Calculated properties

formula & space group & system & theory & remark & net spin moment (charge -3) [μB] \\
\hline
α-quartz SiO2 & P3221 & F on O's site next to a vacancy of Si & hybrid DFT (HSE06) & F_O–v_Si(-3) may not be converged & 0 \\